{"compound": "loss of one Cl atom from adsorbed IrCl(CO) to the Ir(111) surface, leaving Ir(CO)* and Cl*", "method": "RPBE//rev-vdW-DF2", "forward activation barrier from the adsorbed reactant [eV]": 0.63}
{"compound": "cubic Sc2O3", "system": "H–vacancy defect pair (H_i–V_Sc), in its lowest form at each charge", "method": "HSE", "remark": "not checked against measurements", "thermodynamic transition level ε(0/-2) relative to the valence band maximum at a hydrostatic volumetric strain of -1.5% [eV]": 1.506, "thermodynamic transition level ε(0/-2) relative to the valence band maximum at a hydrostatic volumetric strain of +1.5% [eV]": 1.497, "Ev-referenced 0/-2 charge-state transition energy at -2% biaxial strain in the (001) plane, most favourable orientation [eV]": 1.486, "Ev-referenced 0/-2 charge-state transition energy at +2% biaxial strain in the (001) plane, most favourable orientation [eV]": 1.418, "(0/-2) charge transition level above the VBM at -1% strain under uniaxial stress along [110], most favorable defect orientation [eV]": 1.510, "(0/-2) charge transition level above the VBM at +1% strain under uniaxial stress along [110], most favorable defect orientation [eV]": 1.498}
{"compound": "amorphous In-Zn oxide (In:Zn = 1:3)", "system": "Zn atom (bonded to 4 O; 3.51 Å from the defect) at interstitial H (charge -1; as H on metal; nearest metals Zn at 1.7 Å, Zn at 1.7 Å, In at 2.6 Å, Zn at 2.8 Å and Zn at 3.0 Å)", "method": "r²SCAN", "remark": "not checked against measurements; a learned potential made the glass; usually not the lowest form at this charge; includes a lasting rearrangement of the glass; without the cell's charged background, about 0.2 eV higher per unit of positive charge; with the core hole its sign may differ", "Zn 1s XPS binding energy shift (initial-state approximation) referenced to the mean of all Zn sites in the defect-free film [eV]": -0.36, "change in the atom's initial-state Zn 1s binding energy on introducing the defect [eV]": -0.02}
{"compound": "bare (0001) surface of α-Al2O3", "system": "band of the Al-N stretch of N bonded to Al and two C (mixed with the motion of the slab's own bonds; one mode per cell) at the reacting site after the step SiMe3(NMe2) → SiMe3* + NMe2*, 1.4 nm² cell", "method": "GGA-PBEsol", "remark": "the product may have lower forms", "d_avg of the bonds involved in the stretching mode [angstrom]": 1.821}
{"compound": "gaseous CF3CF2CHF2", "system": "name: 1,1,1,2,2,3,3-heptafluoropropane", "method": "r2SCAN-D4//ωB97X-D3(BJ)", "remark": "not checked against measurements; the ion is at best metastable", "adiabatic electron affinity with substantial bond lengthening in the anion [eV]": 0.06, "VDE (pronounced bond lengthening in the anion) [eV]": 3.16}
{"compound": "polar orthorhombic (Pca2_1) HfO2, La on 6.25% of cation sites, Y on 6.25% of cation sites, compensating O vacancies on 3.12% of O sites", "system": "stress-free, one quasi-random Hf28La2Y2O62 cell, uniform polarization reversal through the tetragonal structure", "method": "HSE06 on r2SCAN+rVV10 geometries", "remark": "not checked against measurements; includes an atom's hop to another site; the tetragonal structure is distorted", "switching barrier Eb [meV per formula unit]": 27.0}
{"compound": "CH2C(N)CH2O adsorbed on Cu(111)", "method": "rev-vdW-DF2", "d(C–O) in the adsorbate [angstrom]": 1.43}
{"compound": "O_3≡Si• center near the Si(001)/nitrided SiO2 interface", "system": "5.9 Å into the amorphous SiO2 from interface 1", "method": "HSE", "remark": "one site in one model; shallow levels aren't counted", "stable defect charge at EF − EV = 0, with EV that of Si [e]": 1, "stable charge q with the Fermi energy at the bottom of the Si conduction band [e]": 0.00}
{"compound": "wurtzite AlN co-doped with Si on 8.33% of cation sites and C on 8.33% of anion sites", "system": "stress-free, one quasi-random Al44Si4C4N44 cell, single domain", "method": "r2SCAN+rVV10", "clamped-ion piezoelectric stress constant e33 [C m⁻²]": -0.45, "internal-strain term of e33 [C m⁻²]": 1.99, "elastic constant C33 without internal-strain relaxation [GPa]": 478}
{"compound": "clean Ge(001)-2×1", "system": "reaction C2H2(g) → C2H2* (addition to dangling bonds; one C atom bonds to each site) at the two atoms of one dimer (bare Ge and bare Ge), 2.56 nm² cell", "method": "transition-state theory on HSE06-D3(BJ)//r2SCAN+rVV10", "remark": "r2SCAN+rVV10 missed its lab check on barriers", "log10 of the gas-surface reaction rate in s⁻¹ per free site at a reactant gas pressure of 1 Torr and 300 °C": 4.7, "log10 of the gas-surface reaction rate in s⁻¹ per free site at a reactant gas pressure of 1 Torr and 400 °C": 4.4, "log10 of the gas-surface reaction rate in s⁻¹ per free site at a reactant gas pressure of 1 Torr and 500 °C": 4.2, "log10 k (s⁻¹) for barrier crossing from the adsorbed state, 300 °C": 9.5, "log10 k (s⁻¹) for barrier crossing from the adsorbed state, 400 °C": 9.9, "log10 k (s⁻¹) for barrier crossing from the adsorbed state, 500 °C": 10.1}
{"compound": "monoclinic HfO2", "space_group": "No. 14", "system": "substitutional Br impurity at the O site, on the O site with 3 Hf neighbours at a mean 2.08 Å, net spin 0 μB at charge +3 and 1 μB at charge +2", "method": "DD-r2SCAN", "remark": "it has rearranged away from the named sites; a lower electronic state was found; one charge is never the lowest (negative U); such values missed their lab check", "E(q = +3, Req of q = +2) − E(q = +3, Req of q = +3) [eV]": 2.16, "Huang–Rhys factor S for relaxation in charge state +3 from the geometry of charge state +2": 77, "effective phonon energy at charge +3, +3/+2 configuration coordinate [meV]": 25, "E(q = +2, Req of q = +3) − E(q = +2, Req of q = +2) [eV]": 3.13, "Huang–Rhys factor S for relaxation in charge state +2 from the geometry of charge state +3": 140, "effective phonon energy at charge +2, +3/+2 configuration coordinate [meV]": 21}
{"compound": "free-standing 2H-WSe2 monolayer with an adsorbed Bi atom", "method": "r2SCAN+rVV10", "most stable charge state for EF at midgap [e]": 0.00}
{"compound": "amorphous In-Ga mixed oxide with a molar In-to-Ga ratio of 1:5", "system": "Ga atom (neighbours O at 1.84, 1.89, 1.91 and 1.93 Å; nearest metal Ga at 3.13 Å; 4.45 Å from the defect) at an O vacancy (charge +1; the missing O was bonded to 2 In and 2 Ga; nearest metals Ga at 2.1 Å, In at 2.2 Å, In at 2.2 Å, Ga at 2.6 Å and Ga at 3.1 Å)", "method": "LAK on r2SCAN geometries", "remark": "a learned potential made the glass; this form is never the stable one in HSE06", "spin-up minus spin-down s-electron count in the atomic PAW sphere [electrons]": 0.006, "α minus β p-electron population in the atom's PAW sphere [electrons]": 0.005, "d contribution to the atomic spin moment inside the PAW sphere [electrons]": 0.001}
{"compound": "RuAl", "space_group": "No. 221", "system": "[1-10] step on the (110) surface, unreconstructed, one layer high, from the vicinal (4 4 -1) surface with terraces 11.9 Å wide, lowest-energy edge termination in PBEsol at midway chemical potentials, whose least coordinated atom is Al with 7 neighbours, with 0.5 more Al atoms per period than the crystal and its terraces would have, for the Al atom with 13 neighbours within 3.09 Å", "method": "GGA-PBEsol", "displacement u⊥ from the bulk lattice site (normal to the vicinal plane, positive outwards) [angstrom]": 0.02, "average change from bulk in the lengths of bonds to neighboring atoms [%]": -0.2}
{"compound": "gas-phase electron-impact dissociative ionization ZrCl3(NCO) + e⁻ → NCO⁺ + ZrCl3 + 2e⁻", "method": "ωB97M-V//ωB97X-D3(BJ)", "remark": "not checked against measurements", "thermodynamic energy threshold E_thr at 0 K [eV]": 16.63}
{"compound": "V_O with added N near the a-HfO2/a-In3GaZn2O8 interface", "system": "0.0 Å into the amorphous HfO2 from interface 2", "method": "HSE", "remark": "one site in one model; this method missed its lab check", "isotropic part of the 14N hyperfine tensor at the atom with the largest spin, charge state +4 [MHz]": 27.9}
{"compound": "monoclinic ZrO2", "space_group": "No. 14", "system": "substitutional N impurity at the O site, charge +2, spin 1/2, on the O site with 3 Zr at a mean 2.09 Å, about C1 symmetry, nucleus: Zr with 7 O at 2.07 to 2.30 Å, 3.13 Å from the atom with the most spin", "method": "r2SCAN on HSE06 geometries", "remark": "the isotropic part is numerically unsure by about 3 MHz; the isotropic part lacks core polarization; in a test radical the isotropic part was over 25% off the all-electron value", "⁹¹Zr isotropic hyperfine coupling constant [MHz]": -12.3}
{"compound": "F-terminated Si(100)-(2×1) (one F per dimer atom)", "system": "etch step (*Si)SiF3 + H2O(g) → *SiH + SiF3(OH)(g) (H2O breaking the last Si-Si back bond; once the site has reacted with 2 F2), 1.18 nm² cell", "method": "r2SCAN+rVV10", "remark": "the saddle covers only a later part of the step", "change in outward dipole moment per cell from the initial surface to the transition state [e Å]": 0.86, "Hirshfeld atomic charge q(O) of the reacting atom at the TS [e]": -0.11, "Hirshfeld atomic charge q(H) of the reacting atom at the TS [e]": 0.14}
{"compound": "the aqueous cleavage of the Si-N bond of Si(OH)3-N(SiH3)2 (a cluster model of silicon nitride) by water (helped by H3PO4)", "system": "3 further explicit waters, etchant at 1 mol/L, associative path", "method": "PBE0-D3(BJ)/SMD//B3LYP-D4", "remark": "this method missed its lab check", "ΔG(separated reactants → reactant complex) at 25 °C [kJ/mol]": 8.6, "G_rel of the 1st TS (forming Si–O bond, 25 °C, zero at separated reactants) [kJ/mol]": 76.6, "G(first intermediate, adduct) − G(separated reactants) at 25 °C [kJ/mol]": 52.1, "G_rel of intermediate 2 (adduct, 25 °C, reference: reactants at infinite separation) [kJ/mol]": 45.2, "product-complex free energy at 25 °C, referenced to the free reactants [kJ/mol]": -9.4}
{"compound": "amorphous SiO2 with 4.1 OH per nm²", "system": "reaction O-H* + MoO2Cl2 → O-MoO2Cl* + HCl at a full inhibitor layer of (3-aminopropyl)triethoxysilane (bound by APTES + H* → SiC7H18NO2* + C2H6O; 1.4 per nm²), 1.45 nm² cell", "method": "rev-vdW-DF2//r2SCAN+rVV10", "remark": "not checked against measurements; an unconfirmed saddle; one patch of a glass that a learned potential made; the slab has a lower form", "transition-state energy referenced to the reactants at infinite separation [eV]": 0.29, "ΔE‡ (from the adsorbed state) [eV]": 1.14}
{"compound": "an isolated pair of neutral Ge and Os atoms", "system": "lowest electronic state found, spin-unrestricted", "method": "scalar-relativistic r2SCAN", "net unpaired electron count at an internuclear distance of 0.35 Å": 2, "net unpaired electron count at an internuclear distance of 0.4 Å": 2, "net unpaired electron count at an internuclear distance of 0.45 Å": 2, "net unpaired electron count at an internuclear distance of 0.5 Å": 0.00, "net unpaired electron count at an internuclear distance of 0.6 Å": 0.00, "net unpaired electron count at an internuclear distance of 0.7 Å": 0.00}
{"compound": "amorphous In-Zn oxide (In:Zn = 1:5)", "system": "Zn atom (bonded to 4 O at 1.90 to 2.00 Å), defect-free, quenched sample 1", "method": "r2SCAN with semicore states", "remark": "such values missed their lab check; a learned potential made the glass", "C_Q(⁶⁷Zn) [MHz]": -17.2}
{"compound": "Li4Ba3Sb4", "space_group": "Immm", "system": "r2SCAN structure, axes a < b < c", "method": "r2SCAN+SOC", "remark": "without dispersion, so weakly bound layers or chains may lie too far apart; its Fermi surface is small, so slight doping could change this greatly; it has a gap, or nearly one, in some functional, so may be no metal", "ρλ along the a axis at constant λ [×10⁻¹⁶ Ω m²]": 323, "ρλ along the b axis at constant λ [×10⁻¹⁶ Ω m²]": 167, "product of bulk resistivity and electron mean free path for current along c, with constant mean free path [×10⁻¹⁶ Ω m²]": 1710, "constant-mean-free-path ρλ (harmonic mean over the three principal axes) [×10⁻¹⁶ Ω m²]": 311}
{"compound": "benzaldehyde adsorbed on TiN(111), with a full layer of NH in the places of the next N", "system": "coverage 1.08 per nm², intact", "method": "r2SCAN+rVV10", "remark": "an idealized termination", "energy cost of deforming the surface to its adsorbed geometry [eV]": 0.03, "adsorbate preparation energy [eV]": 0.02, "interaction energy of the strained adsorbate and surface in the distortion/interaction analysis [eV]": -0.75, "nonlocal correlation contribution to the adsorption energy (dispersion) [eV]": -0.44}
{"compound": "splitting of surface-bound MoN(PF3)2 into surface-bound Mo(PF3)2 and one nitrogen adatom on the (001) face of beta-Mo2N terminated by molybdenum and nitrogen", "method": "harmonic transition-state theory on optB88-vdW//rev-vdW-DF2", "remark": "the same calculation in rev-vdW-DF2 missed its lab check on barriers", "log10 of the rate constant of the forward reaction in s⁻¹ at 200 °C": 7.7, "log10 of the rate constant of the forward reaction in s⁻¹ at 300 °C": 8.6, "log10 of the rate constant of the forward reaction in s⁻¹ at 400 °C": 9.2, "log10 kb (s⁻¹ per site, unit coverages) at 300 °C": 6.0}
{"compound": "one cobalt atom on an unsupported, defect-free monolayer of 1H-NbS2", "method": "rev-vdW-DF2", "remark": "not checked against measurements; assumes that the spin changes freely", "through-plane migration barrier across the sheet from the landing site [eV]": 1.93}
{"compound": "the gas-phase dissociation CFCl2 → CCl2 + F", "method": "CCSD(T)//ωB97X-D3(BJ)", "remark": "not checked against measurements", "D_0 [eV]": 4.07}
{"compound": "Al solute at the bcc Mo Σ5 (001) twist grain boundary", "system": "one solute atom per 0.99 nm²", "method": "GGA-PBEsol", "remark": "only its sign in r2SCAN was checked against measurements", "solute-induced change in the work of separation per solute atom in the Rice-Wang model, lowest-energy site on either fracture surface (negative = embrittling) [eV]": -0.99}
{"compound": "interstitially incorporated O2 molecule in amorphous InGaZnO4 prepared by melt quenching at 270 K/ps", "system": "at a site beside a void where it rests at charge 0 as a triplet O2 molecule, with O bonded to no metal, and O bonded to no metal, Fermi level at the conduction band minimum, against O2 gas", "method": "DD-PBE0", "remark": "a learned potential made the glass; not checked against measurements, and a related check on crystals missed; without dispersion; one site in one model", "formation energy of the defect in the 0 charge state [eV]": 0.94, "formation energy of the defect in the -1 charge state [eV]": -0.48, "formation energy of the defect in the -2 charge state [eV]": -1.16}
{"compound": "H solute at the (10-12)[1-210] symmetrical tilt grain boundary in hcp Ru", "system": "one solute atom per 0.69 nm²", "method": "r²SCAN", "remark": "not checked against measurements", "E(solute at its most stable site on either fracture surface) − E(solute on an interstitial site in bulk Ru) [eV]": -0.91}
{"compound": "H-covered 4H-SiC(0001) surface with steps one bilayer high", "system": "reaction SiH4(g) + H* → SiH3* + H2(g) (exchange with a surface group; the molecule's Si atom gives one of its own H atoms to the leaving group, and takes the surface's) at a surface C atom at a step's edge, 2.62 nm² cell", "method": "ωB97M-V//r2SCAN+rVV10 with a CCSD(T) cluster correction", "remark": "not checked against measurements; a higher saddle may lie on the way; the saddle covers only a later part of the step", "transition-state energy relative to the adsorbed state [eV]": 3.42, "apparent barrier referenced to separated reactants [eV]": 3.17, "reverse barrier height with respect to the products in their adsorbed state [eV]": 2.87, "effective energy barrier including the desorption step (largest climb from any state to any later state) [eV]": 3.42}
{"compound": "cyclo[CCHCHCHCH] adsorbed on Rh(211)", "method": "optB88-vdW//rev-vdW-DF2", "remark": "the same calculation in rev-vdW-DF2 missed its lab check", "ΔE_form (ref. CH4(g) and H2(g)) [eV]": 4.32}